formula  space group  case  method  remark  result
Ti(CH3)2* dissociating to Ti(CH3)* + CH3* on Si/Ti-terminated C54 TiSi2(131) in the a < b < c axis convention  -  -  optB88-vdW//rev-vdW-DF2  the same calculation in rev-vdW-DF2 missed its lab check; the surface itself rearranges; no saddle was found on the path  activation energy along the proposed path, from the adsorbed reactant 1.09 eV
CH* on Co/Si-terminated CoSi(100) with Si* preadsorbed at 15.4 nm⁻²  -  surface cell area 1.17 nm²  rev-vdW-DF2  -  net adsorbate charge (Bader partitioning of the electron density) -1.88 e; adsorbate-induced work function change -0.20 eV; highest adsorbate normal-mode frequency (harmonic approximation) 2989 cm-1
rock-salt PbSe  Fm-3m  Li on Pb's site, with the pure elements as reservoirs  hybrid DFT (HSE06)  not checked against measurements  defect formation energy E^f for a mid-gap Fermi level -0.95 eV; most stable charge state with the Fermi level at midgap -1 e; formation energy at the VBM for charge state -1 -0.59 eV
hydroxyl-covered α-Al2O3(0001) bearing 5.1 bridging and 5.1 terminal OH per nm²  -  surface O atom (bonded to 3 Al; accepting an H bond from O; 2.4 Å below the adsorbate-free surface's top heavy atom) beside intact adsorbed MeOH, adsorbed at an areal density of 0.73/nm²  r2SCAN on r2SCAN+rVV10 geometries  a bond of the surface opens  ground-state Bader charge of O -1.63 e; final-state Bader charge of O, including the core-hole charge -0.94 e
supported Re_5 cluster on a single layer of MoTe2  -  most stable cluster geometry obtained, surface reaction not included  rev-vdW-DF2  the same calculation in r2SCAN+rVV10 missed its lab check; an atom lies within the surface; includes the cost of raising sunken adatoms to the surface; rests on an intact structure that is metastable against reacting with the surface  energy gain per atom on clustering of isolated adatoms (positive if clustering is favourable) -0.08 eV; E_(N−1) + E1 − EN (adsorbed clusters and isolated adatom) 1.14 eV
amorphous In-Ga-Zn-O (In:Ga:Zn = 5:1:6)  -  O atom (neighbours Ga at 1.85 Å (which has 4 O), Zn at 2.10 Å (4 O), Zn at 2.11 Å (4 O), In at 2.48 Å (6 O); 1.64 Å from the defect) at an O vacancy (charge +2; the missing O was bonded to 1 In, 1 Ga and 2 Zn; nearest metals Zn at 1.9 Å, Zn at 2.2 Å, Ga at 2.4 Å, In at 2.6 Å and Zn at 3.1 Å)  r2SCAN with a full core hole  such values missed their lab check; a learned potential made the glass  chemical shift of the O K absorption edge onset vs. the same atom with the defect absent -0.42 eV; O K-edge XAS centroid shift vs. the same atom in the defect-free structure -0.41 eV
Mg at the coincidence interface of W(001) with TiN(001)  -  substituting on the most open W site, one solute atom per 0.80 nm², matched at 8:9 surface cells, rotated by 45°, TiN strained by -0.2% and -0.2%  DFT (r2SCAN)  not checked against measurements; an idealized interface, with no sites tried inside the TiN  E_seg vs. substitutional solute in bulk W (E_seg < 0: segregation favored) 0.04 eV
adsorbate-free Ru(0001)  -  band of the bend of CH bonded to two C and Co (mixed with the C-C stretch of CH bonded to two C and Co; the highest in wavenumber of 6 such; 2 modes per cell) at the reacting site after the step CoCp(CO)2 → Co(C5H5)(CO)* + CO*, cell area 1.0 nm²  rev-vdW-DF2  not checked against measurements; the product may have lower forms  IR intensity per cell from the dynamic dipole normal to the surface 0.2 km/mol